Computed values

Calculations on Sn-119 Moessbauer spectrometry of SrAu2Sn3 (C2/m) with r2SCAN meta-GGA yield a ⟨δ⟩ relative to CaSnO3 or SnO2 of 2.30 mm/s.

Calculations on NdNpO2I2 (P4mm) with r2SCAN+rVV10 yield a splitting between the top valence band and the next same-spin band of 0.02 eV.

With r2SCAN meta-GGA, we obtain for CaScPd2Ga2 (P-3m1) a volume of 19 A^3/atom.

Calculations on Na2USnSe4 (P2/m) with r2SCAN+rVV10 shifted to the HSE06 gap yield a refractive index at 589 nm nearly normal to the bc plane of 2.65, a refractive index (589 nm, 4° from c) of 3.21 and a refractive index along the b axis at 589 nm of 3.51.

With r2SCAN meta-GGA, we obtain for Cu5Zn6 (Immm) an Im ε_inter at ħω = 0.5 eV of 107, an Im ε_inter at ħω = 0.75 eV of 47, an Im ε_inter at ħω = 1 eV of 24, an Im ε_inter at ħω = 1.25 eV of 13, an Im ε_inter at ħω = 1.5 eV of 8.5 and an Im ε_inter at ħω = 2 eV of 4.3.

Calculations on Sr2CuAsP (Pmmn) with r2SCAN+rVV10 yield a partial DOS of Sr 4d states at EF per eV and Sr atom of 0.13, a partial DOS of Cu 3d states at EF per eV and Cu atom of 0.22, a partial DOS of As 4s states at EF per eV and As atom of 0.008, a partial DOS of As 4p states at EF per eV and As atom of 0.56 and a partial DOS of P 3p states at EF per eV and P atom of 0.39.

Calculations on Sc5Zr3 (Pmn2_1) with r2SCAN meta-GGA yield a shear modulus of elasticity of 37.7 GPa, an elastic modulus (E) of 95.7 GPa, a Poisson ratio of 0.27, a density of 4.28 g/cm^3, a K of 69.1 GPa and a universal anisotropy index (5G_V/GR + KV/KR − 6) of 0.04.

Calculations on Sc4TiCu5 (P4/mmm) with r2SCAN meta-GGA yield a L* of 70, a color coordinate a* of 5, a yellowness (b*) of 10 and a colour coordinate C* (CIELAB) of 12.

With r2SCAN meta-GGA, we obtain for MnNi4Sn (C2/m) an average net Bader charge per Mn atom of 0.65 e, an average net Bader charge per Ni atom of -0.25 e and an average net Bader charge per Sn atom of 0.36 e.

With r2SCAN meta-GGA, we obtain for Sc2Pd2BiSb (Pm) an electronic band gap at the r2SCAN level without SOC of 0.28 eV.

With r2SCAN+rVV10, we obtain for Tl3PaI2Br6 (C2/m) a volume of 40 A^3/atom.

With r2SCAN+rVV10, we obtain for PtTe2 (P63mc) a D(EF) of 0.31 per eV per atom.

Calculations on NaMnBi (P4/nmm) with r2SCAN+rVV10 yield an energy above hull (E_hull) of 0.0 meV atom⁻¹, a cohesive energy of 2.72 eV per atom, a density of 6.18 g/cm^3 and a formation energy per atom including spin-orbit coupling of -0.314 eV per atom.

With r2SCAN meta-GGA, we obtain for Bi2PdZrO6 (C2) a bismuth 6s occupation number per atom of 1.8, a centroid of the occupied Bi 6s PDOS (E_VBM = 0) of -8.95 eV, a bismuth 6p occupation number per atom of 1.3, a centroid of the occupied Bi 6p PDOS (E_VBM = 0) of -4.37 eV, a palladium 4d occupation number per atom of 8.5 and a centroid of the occupied Pd 4d PDOS (E_VBM = 0) of -2.17 eV.

Calculations on PbEuTe2 (P4/mmm) with r2SCAN+rVV10 yield a maximum spin moment within an atomic sphere of 6.89 Bohr magnetons.

With GW (G0W0@r2SCAN), we obtain for monoclinic AlNbO4 (C2/m) a calculated Eg of 5.9 eV.

With r2SCAN meta-GGA, we obtain for CaCo2GeP (I4mm) a d(log moment)/d(log volume) of 3.64 and a K of 98.1 GPa.

With r2SCAN meta-GGA, we obtain for Pt2NiSi (Fmmm) an average atomic basin volume of platinum from Bader analysis of 16.9 Å^3, an average atomic basin volume of nickel from Bader analysis of 10.3 Å^3 and an average atomic basin volume of silicon from Bader analysis of 9.1 Å^3.

Calculations on ZrCu2Si2 (I4/mmm) with r2SCAN meta-GGA yield a formation energy of -0.5 eV per atom.

Calculations on CuZn(OH)3Cl (P21/m) with r2SCAN+U+rVV10 yield a principal component of the electric field gradient at the copper site of -13.6 ×10²¹ V/m², a Cu quadrupolar asymmetry parameter ηQ of 0.09, a magnitude of e²qQ/h at the Cu site of 72.4 MHz, a highest NQR transition frequency for Cu of 36.3 MHz, a principal component of the electric field gradient at the zinc site of 5.24 ×10²¹ V/m² and a Zn quadrupolar asymmetry parameter ηQ of 0.41.

With r2SCAN meta-GGA, we obtain for Sc3RuC3 (Cmcm) a D(EF) of 0.64 per eV per atom.

With r2SCAN+rVV10, we obtain for Ga3AlSb4 (P-43m) an incompressibility of 56 GPa.

With r2SCAN meta-GGA, we obtain for Ni6Cu5Si (Cmmm) a D(EF) of 0.29 per eV per atom.

Calculations on HfCrSi (Pnma) with r2SCAN meta-GGA yield a magnitude of e²qQ/h at the Cr site of 4.84 MHz, a highest NQR transition frequency for Cr of 2.59 MHz, a principal component of the electric field gradient at the silicon site of 0.39 ×10²¹ V/m² and a Si quadrupolar asymmetry parameter ηQ of 0.58.

Calculations on BeCdSn2As4 (I-4) with r2SCAN+rVV10 yield a DOS effective mass md* of the conduction band of 0.059 mₑ, a conduction band effective density of states Nc at room temperature of 3.6e+17 per cm³, an energy separation to the next conduction band of 0.79 eV, an effective hole mass of 0.31 mₑ, a valence band DOS mass of 0.76 mₑ and a valence-band effective DOS at room temperature of 1.7e+19 per cm³.

Calculations on LaNiSn (Pnma) with r2SCAN meta-GGA yield a magnitude of e²qQ/h at the Ni site of 6.73 MHz, a highest NQR transition frequency for Ni of 3.64 MHz, a principal component of the electric field gradient at the tin site of -2.95 ×10²¹ V/m² and a Sn quadrupolar asymmetry parameter ηQ of 0.99.

Calculations on TaSeS (R3m) with r2SCAN+rVV10 yield a Fermi-level density of states g(EF) in the presence of SOC of 0.56 per eV per atom.

With r2SCAN+rVV10, we obtain for Cs2AgScCl6 (Fm-3m) a principal component of the electric field gradient at the cesium site of 0.00 ×10²¹ V/m², a principal component of the electric field gradient at the silver site of 0.00 ×10²¹ V/m², a principal component of the electric field gradient at the scandium site of 0.00 ×10²¹ V/m², a principal component of the electric field gradient at the chlorine site of 7.83 ×10²¹ V/m², a Cl quadrupolar asymmetry parameter ηQ of 0.00 and a magnitude of e²qQ/h at the Cl site of 15.5 MHz.

Calculations on Mn2NiAl (I-4m2) with r2SCAN meta-GGA yield an average atomic basin volume of manganese from Bader analysis of 13.2 Å^3, an average atomic basin volume of nickel from Bader analysis of 15.8 Å^3 and an average atomic basin volume of aluminum from Bader analysis of 8.5 Å^3.

Calculations on TlGa2F9 (P321) with r2SCAN meta-GGA yield an effective hole mass parallel to the ab plane of 11 mₑ and a mh* (∥ c) of 12 mₑ.

Calculations on Cs2US4 (I4/mmm) with r2SCAN+rVV10 shifted to the HSE06 gap yield an ordinary refractive index at 589 nm of 1.51 and a refractive index n in the crystallographic c direction at λ = 589 nm of 3.02.

Calculations on TlNpO(PO4) (C2/c) with r2SCAN+U yield a thallium 6s occupation number per atom of 1.8, a centroid of the occupied Tl 6s PDOS (E_VBM = 0) of -3.41 eV, a thallium 6p occupation number per atom of 0.5, a centroid of the occupied Tl 6p PDOS (E_VBM = 0) of -3.84 eV, a neptunium 6d occupation number per atom of 1.4 and a centroid of the occupied Np 6d PDOS (E_VBM = 0) of -4.68 eV.